First-principles data

When orthorhombic Y$_{2}$Co$_{3}$Al$_{9}$ [Cmcm] is calculated with r2SCAN, the product of resistivity and electron mean free path along the least favourable axis is 44.2 ×10⁻¹⁶ Ω m².